{"formula": "Ge3 Si1 Ti2", "sg": "#5", "case": "(100) surface plane, 4.3 Å film", "xc": "DFT-PBE", "average nearest-neighbor distance ⟨dNN⟩ [Å]": 2.577, "slab thickness between the outermost nuclei [Å]": 3.026, "minimum distance between any two atoms [Å]": 2.565}
{"formula": "Co1 Pd1", "sg": "#12", "case": "(001) surface plane, 13.1 Å film", "xc": "DFT-PBEsol", "average nearest-neighbor distance ⟨dNN⟩ [Å]": 2.496, "slab thickness between the outermost nuclei [Å]": 11.69, "minimum distance between any two atoms [Å]": 2.431}
{"formula": "MnFe6", "sg": "C2/m", "case": "(001) surface, 11.3 Å film", "xc": "DFT-PBE", "remark": "doubtful", "average nearest-neighbor distance ⟨dNN⟩ [Å]": 2.440, "slab thickness between the outermost nuclei [Å]": 10.52, "minimum distance between any two atoms [Å]": 2.393}
{"formula": "C2 Hf1 Ta1", "sg": "#166", "case": "(11-20) surface plane, 6.4 Å film", "xc": "DFT-r2SCAN", "average nearest-neighbor distance ⟨dNN⟩ [Å]": 2.107, "slab thickness between the outermost nuclei [Å]": 4.739, "minimum distance between any two atoms [Å]": 2.048}
{"formula": "WMoSi4", "sg": "C2/m", "case": "(100) surface, 3.9 Å film", "xc": "DFT-PBEsol", "average nearest-neighbor distance ⟨dNN⟩ [Å]": 2.493, "slab thickness between the outermost nuclei [Å]": 2.453, "minimum distance between any two atoms [Å]": 2.453}
{"formula": "BP", "sg": "P63/mmc", "case": "sheet, 1 layer", "xc": "rev-vdW-DF2", "average nearest-neighbor distance ⟨dNN⟩ [Å]": 1.854, "height difference Δz between the highest and lowest atoms [Å]": 0.000, "unit-cell parameter a [Å]": 3.212}
{"formula": "Fe2PtPd", "sg": "Pmmm", "case": "(110) surface, 6.5 Å film", "xc": "DFT-PBEsol", "average nearest-neighbor distance ⟨dNN⟩ [Å]": 2.596, "slab thickness between the outermost nuclei [Å]": 4.364, "minimum distance between any two atoms [Å]": 2.582}
{"formula": "C1 N2 Zr3", "sg": "#139", "case": "(001) surface plane, 7.0 Å film", "xc": "DFT-PBE", "average nearest-neighbor distance ⟨dNN⟩ [Å]": 2.263, "slab thickness between the outermost nuclei [Å]": 4.740, "minimum distance between any two atoms [Å]": 2.207}